Calculated properties

With LAK ΔSCF on r2SCAN geometries, we obtain for an O atom (neighbours Ga at 1.81 Å (which has 4 O), In at 2.06 Å (5 O), In at 2.37 Å (6 O); 2.35 Å from the defect) at interstitial H (charge -1; as H on metal; nearest metals In at 1.8 Å, In at 2.0 Å, Ga at 2.8 Å, In at 3.0 Å and Ga at 3.1 Å) in amorphous In-Ga oxide (In:Ga = 3:1) (remark: not checked against measurements; a learned potential made the glass; usually not the lowest form at this charge; without the cell's charged background, about 0.2 eV higher per unit of positive charge) a ΔE_B(O 1s) with respect to the pristine-film O average of -0.57 eV.
With RPBE ΔSCF on r2SCAN+rVV10 geometries, we obtain for a C atom (bonded to H and 2 C, and to 2 Mo of the surface) of intact adsorbed (benzene)(1,3-cyclohexadiene)ruthenium on Mo(110), with half a layer of O in threefold hollows (2×1) (coverage 0.89 per nm²) (remark: not checked against measurements; partly dissociated, with a bond stretched by over 18%; at best metastable, as a reacted form is lower) a core-level C 1s binding-energy shift (relative to C bonded to H, 2 C and Ru in gaseous Ru(C6H6)(chd), 1.42, 1.42 and 2.21 Å from its heavy neighbours, after adding the adsorbate-free surface's work function) of -1.26 eV.
Calculations on bismuth on the zinc site (Bi_Zn) in ordered inverse spinel dizinc stannate (No. 91) (4c site, 4-fold coordinated by oxygen, average site–O distance 1.99 Å) with r2SCAN with HSE06 band edges (remark: such peaks were too low in GaN) yield a vertical emission energy for radiative electron capture by the +2 state of 1.87 eV.
Calculations on the aqueous cleavage of the In-O bond of In(OH)2(H2O)-OSn(OH)3 (a cluster model of an oxide of In, Ga, Zn or Sn, such as IGZO or ITO) by OH⁻ (extra explicit H2O: 3, etchant: 1 mol/L, reaction type: hydrolysis) with r2SCAN-D4/SMD//B3LYP-D4 (remark: this method missed its lab check; the metal has fewer neighbors than in many solids, so may react far more easily than its film; the metal may hold too few waters; ωB97M-V's barriers on metals are below measured ones; forms with a further bridge, which can be much lower, were left out) yield a ΔG‡ at 25 °C (maximum rise in G from the reactants or any prior minimum) of 41.8 kJ/mol and a log10 of the reaction rate per bond in 1/s from the Eyring equation at 25 °C with 1 M etchant of 5.5.
With ωB97X-D3(BJ), we obtain for gaseous WH2⁺ (sextet, rearranged, cation of: tungsten dihydride) a ZPE of 0.374 eV.
Calculations on the reaction In (adatom) + Ga (top layer) → In (top layer) + Ga (adatom) (an adatom's exchange into the top layer) on clean GaN(10-10) (1.32 nm² cell) with r2SCAN+rVV10 yield a lower limit of the transition-state imaginary frequency of 70 cm-1.
Calculations on one impact of a neutral 6.8 eV Xe atom on bare Pt(111) surface (incidence angle 30° from the surface normal, impact parameters 1.38 and 1.12 Å to two top-layer Pt atoms, slab at 0 K, depth measured from the topmost host atom, positive inward) with r2SCAN molecular dynamics (remark: one trajectory, not a mean) yield a nearest-neighbor distance of the projectile at t = 123.2 fs of 2.56 Å, a nearest-neighbor distance of the projectile at t = 153.2 fs of 2.55 Å, a nearest-neighbor distance of the projectile at t = 212.2 fs of 3.21 Å, a nearest-neighbor distance of the projectile at t = 241.1 fs of 3.64 Å, a nearest-neighbor distance of the projectile at t = 270.2 fs of 4.11 Å and a nearest-neighbor distance of the projectile at t = 328.8 fs of 4.73 Å.
Calculations on a 6-layer stack of BN in Ab Bc Ca Ab Bc Ca stacking (stacking notation starts at the bottom, capitals mark anions) with LDA (remark: not checked against measurements) yield a VBM relative to the vacuum level above of -5.395 eV and an E_CBM − E_vac (top side) of -1.809 eV.
With r2SCAN+rVV10 on rev-vdW-DF2 geometries, we obtain for an ordered monolayer of the carboxylic acid C19H38O2 (R-COOH → RCOO* + ½ H2, R = octadecyl) on pristine Cu(100) (remark: this kind of calculation missed its lab check) a molecular areal density of lowest energy per molecule (candidates 3.94, 4.51 and 5.26) of 3.94 molecules/nm².
With transition-state theory on ωB97M-V//r2SCAN+rVV10, we obtain for tricarbonyl(trimethylenemethane)ruthenium adsorbed on a full inhibitor layer of HCOOH (bound by HCOOH + OH* → CHO2* + H2O; 4.1 per nm²) on amorphous SiO2 with 4.1 OH per nm² (1.45 nm² cell) (remark: not checked against measurements; one patch of a glass that a learned potential made; the slab has a lower form; with estimated vibrations) a log10 of the first-order rate constant for molecular desorption in s⁻¹ at 150 °C of 12.1.
Calculations on an unsupported monoclinic θ-Al₂O₃(100) film (C2/m, 6 cation layers) (hkl for a 11.8 × 2.9 × 5.6 Å cell, 2×1 in-plane cell, +3 H₂O per face per 33 Å²) with r2SCAN on r2SCAN+rVV10 geometries (remark: not checked against measurements; some molecules are loosely bound and turn easily; sensitive to the arrangement of H) yield an absolute difference in E_vac between the top and bottom surfaces of 0.00 eV.
Calculations on EtOH adsorbed on bare wurtzite ZnO(10-10) (non-dissociative adsorption, θ = 0.75 nm⁻²) with HSE06-D3//r2SCAN+rVV10 yield an adsorption energy E_ads (negative = exothermic) of -1.49 eV.
With r²SCAN, we obtain for an O atom (bonded to 1 In and 2 Zn; 3.86 Å from the defect) at interstitial H (charge -1; as H on metal; nearest metals Zn at 1.7 Å, Zn at 1.8 Å, In at 2.2 Å, Zn at 3.3 Å and Zn at 3.3 Å) in amorphous In-Zn oxide (In:Zn = 1:1) (remark: not checked against measurements; a learned potential made the glass; usually not the lowest form at this charge; includes a lasting rearrangement of the glass; without the cell's charged background, about 0.2 eV higher per unit of positive charge; with the core hole its sign may differ) an initial-state O 1s binding energy relative to the average for oxygen in the defect-free film of -0.29 eV and an initial-state ΔBE(O 1s) vs. the same atom without the defect of -0.12 eV.
With r²SCAN, we obtain for an In atom (bonded to 5 O; 3.65 Å from the defect) at an O vacancy (charge +2; the missing O was bonded to 2 In and 2 Zn; nearest metals Zn at 2.3 Å, In at 2.5 Å, Zn at 3.1 Å, Ga at 3.3 Å and In at 3.3 Å) in low-density amorphous InGaZnO₄ (5.24 g/cm³) (remark: such values missed their lab check, which had only other elements; a learned potential made the glass) a ¹¹⁵In quadrupole coupling C_Q (eQV_zz/h) of -131 MHz and an asymmetry parameter of the nuclear quadrupole interaction of 0.60.
Calculations on Hf on Mg's site in MgO (Fm-3m) (in its lowest form at each charge) with DD-r2SCAN (remark: the supercell may bias an open shell's anisotropy; not checked against measurements) yield a minimum dE_f/dε over defect orientations for biaxial tensile strain in the (001) plane, q = +1, E_F at the VBM of -172 meV/%, an upper bound over defect orientations of the formation energy change per unit tensile biaxial strain in the (001) plane, charge +1, Fermi level at VBM of -121 meV/%, a minimum ∂E_form/∂ε over orientations, uniaxial tension along [110] with lateral relaxation, charge state +1, Fermi level at E_v of -80 meV/% and a formation energy change per unit tensile strain under [110] uniaxial stress, highest value over orientations, q = +1, E_F at the valence band maximum of -57 meV/%.
Calculations on Ge–Ge bond scission by HF₂⁻ in water for the germanium model cluster Ge(OH)₃–GeH₃ (with 3 extra explicit water molecules and 1 M etchant, via an associative route) with PBE0-D3(BJ)/SMD//B3LYP-D4 (remark: this method missed its lab check; ωB97M-V's barriers for Ge and SiGe are far above those from measured etch rates) yield a ΔG‡ at 25 °C (maximum rise in G from the reactants or any prior minimum) of 135.4 kJ/mol and a log10 of the reaction rate per bond in 1/s from the Eyring equation at 25 °C with 1 M etchant of -10.9.
Calculations on (La, Al) co-substituted perovskite SrTiO₃ (1 La on Sr sites and 1 Al on Ti sites per 4 formula units) (lowest arrangement found, (110) film clamped to the lattice of SrRuO3, space group P1, pseudocubic axes a ≤ b) with PBEsol (remark: not checked against measurements; functionals disagree on how polar it is; for one orientation of the dopants; the cell is polar, so this may be a frozen ferroelectric's response; omits the quantum motion that keeps real SrTiO3 non-polar; includes local shifts around the defects) yield a polarization P from ionic displacements and formal charges of 5.3 μC/cm2.
Calculations on tricarbonyl(2,3-dimethylbutadiene)ruthenium adsorbed on bare α-MoO3(010) (non-dissociative adsorption, θ = 0.77 nm⁻²) with r2SCAN+rVV10 (remark: not checked against measurements; the gap nearly closes, so it's sensitive to the cell and method) yield an adsorption energy E_ads (negative = exothermic) of -0.65 eV.
Calculations on wurtzite AlN doped with B (16.7% of all cation sites), with the dopants filling adjacent c-planes in sequence (Al₄₀B₈N₄₈ periodic cell, no epitaxial constraint, relaxed lattice) with r2SCAN+rVV10 (remark: this method missed its lab check) yield an ion-clamped dielectric constant perpendicular to c of 4.31 and a high-frequency relative permittivity ε_∞ along c of 4.43.
With DD-PBE0 on HSE06 geometries, we obtain for Al on Si's site next to Ga on Si's site in diamond cubic Si (Fd-3m) (charge -1, spin 1/2, about C3v symmetry, nucleus: Si with 4 Si at 2.35 to 2.36 Å, 7.85 Å from the atom with the most spin, mean of 3 alike) a site spin magnetisation (Voronoi-cell integration) of 0.010 electrons.
Calculations on gaseous RuCp2 (N₂ bath gas at 100 Pa, reactant at 10 Pa) with unimolecular rate theory on CCSD(T)//PBE0-D3(BJ) (remark: the same calculation in ωB97M-V missed its lab check on main-group rates) yield an upper bound on the total one-step unimolecular decomposition rate constant, as log10(k/s⁻¹), at 100 °C of -49.0, an upper bound on the total one-step unimolecular decomposition rate constant, as log10(k/s⁻¹), at 200 °C of -34.8, an upper bound on the total one-step unimolecular decomposition rate constant, as log10(k/s⁻¹), at 300 °C of -25.5 and an upper bound on the total one-step unimolecular decomposition rate constant, as log10(k/s⁻¹), at 400 °C of -19.0.
Calculations on NH₃ on clean Ge(100)-p(2×2) with buckled dimers (non-dissociative adsorption, θ = 0.78 nm⁻²) with r2SCAN+rVV10 (remark: this method missed its lab check) yield an adsorption energy E_ads (negative = exothermic) of -1.23 eV.
Calculations on a surface Hf atom (bonded to 6 O, and to Cl of the adsorbate; 1.9 Å below the adsorbate-free surface's top heavy atom) beside intact adsorbed HCl on hydroxylated monoclinic HfO2(-111), with 2.3 terminal OH and 2.3 bridging OH per nm² (coverage 0.76 per nm²) with r2SCAN ΔSCF on r2SCAN+rVV10 geometries (remark: its lab check passed, but had no case like this; at best metastable, as a reacted form is lower; less sure for a transition metal in a compound) yield a binding energy offset of the hafnium 4f7/2 photoemission peak from the substrate's own peak of 0.22 eV, a Hf 4f7/2 CLS in the initial-state approximation, relative to the substrate peak of 0.16 eV and a core-hole screening contribution to the Hf 4f7/2 BE shift relative to the substrate signal of 0.06 eV.
With ωB97M-V//ωB97X-D3(BJ), we obtain for the gas-phase dissociative electron attachment e⁻ + Ta(CH2Ph)Cl4 → Ta(CH2Ph)Cl3⁻ + Cl (remark: not checked against measurements) a 0 K thermochemical threshold energy of 1.84 eV.
Calculations on the reaction O-H* + O-Hf(C5H5)(NMe2)2* → (O)2Hf(C5H5)(NMe2)* + HNMe2 (later ligand exchange; following O-H* + HfCp(NMe2)3 → O-Hf(C5H5)(NMe2)2* + HNMe2; the grafted Hf is bonded to two O and one OH of the surface) on hydroxylated monoclinic ZrO₂(001) with 7.5×10¹⁴ cm⁻² bridging OH groups (slab model with a 1.07 nm² lateral cell) with RPBE//r2SCAN+rVV10 (remark: not checked against measurements) yield a reaction energy with products at infinite separation of -0.54 eV, an energy change of reaction to the separated products at the most favorable site identified of -1.31 eV, a ΔE(ads. products), pre-desorption reaction energy of -0.12 eV and a ΔE_des of the gaseous product of -0.42 eV.
With r²SCAN, we obtain for a random fcc Ag0.917Cu0.083 alloy an average net Bader charge of Ag of -0.01 e and an average net Bader charge of Cu of 0.11 e.
Calculations on gaseous MoF3(OH)2 with PBE0-D3(BJ) yield a dipole moment of 2.28 D, an energy of the highest occupied molecular orbital of -7.45 eV, a computed E_LUMO − E_HOMO of 3.36 eV, a ZPVE of 91.8 kJ/mol, a S°(298 K) of 371 J/(mol K) and a wavenumber of the strongest IR-active mode in the harmonic approximation of 730 cm-1.
With r²SCAN, we obtain for a single W vacancy in amorphous WN (mean value over the sites sampled) (remark: not checked against measurements; a learned potential made the glass; sites were chosen for an easy hop of the host's atom) an energy to form the vacancy, with the removed W atom placed in bulk W of 1.22 eV.
With LDA + Kubo-Greenwood on PBEsol geometries, we obtain for randomly located silicon vacancy defects (V_Si) in rhodium monosilicide (No. 62) (mean over directions with stationary atoms, defect-to-lattice-site ratio 6.0:100, or 12% of the silicon positions) (remark: not checked against measurements; may be somewhat high, as the method gives the perfect crystal a resistivity too; the host has few or slow carriers, so it may be off severalfold; a cell changed shape, which a film might not allow) an electrical resistivity in the T → 0 limit of 181 μΩ cm and a residual resistivity per unit defect concentration of 30 μΩ cm per % of sites.
With r2SCAN-D4//ωB97X-D3(BJ), we obtain for the gas-phase dissociative ionization e⁻ + PCl2(OtBu) → PCl2 + OtBu⁺ (rearranged) + 2 e⁻ (remark: not checked against measurements) a 0 K thermochemical threshold energy of 9.35 eV.
Calculations on the hydrogen–vacancy complex (Hᵢ–V_N) in wurtzite aluminium nitride (No. 186) (charge +1, spin 1/2, about C1 symmetry, nucleus: H with 2 Al at 1.76 to 1.79 Å, part of the defect, 2.47 Å from the atom with the most spin) with PBEsol on HSE06 geometries (remark: this charge is never the stable one) yield a ¹H isotropic hyperfine coupling constant of 130 MHz, a T(¹H) (A∥ = A_iso + 2T) of 8.21 MHz and a site spin magnetisation (Voronoi-cell integration) of 0.191 electrons.
Calculations on the reaction CHO2* → H* + CO2 at a full inhibitor layer of HCOOH (bound by HCOOH → CHO2* + ½ H2; 5.6 per nm²) on pristine (100) surface of TiN (1.78 nm² of surface per supercell) with transition-state theory on optB88-vdW//r2SCAN+rVV10 (remark: r2SCAN+rVV10 missed its lab check on layers' densities and losses) yield an Arrhenius desorption energy E_des of the gaseous product, T = 250 °C of 0.66 eV and a log10 k_des (k_des in s⁻¹) for the gaseous product at 250 °C of 8.9.